Computed values

* AuScSi (space group P-6m2), (11-20) facet, film thickness 8.4 Å: v2-sregTM vacuum work function 4.32 eV